1. galena (lead(II) sulfide), biaxially strained by +3% in the (001) plane: GGA-PBEsol energy relative to the unstrained structure 20.35 meV atom⁻¹, mean in-plane stress σ<sub>∥</sub> (positive = tensile) 3.954 GPa
2. cubic zinc oxide in #216, uniaxial strain ∥ [110]: -1.2%: DFT-LDA conduction-band effective mass 0.12 m_e [measured: unstrained ZnO (P63mc): electron mass = 0.27 m_e (mean value)]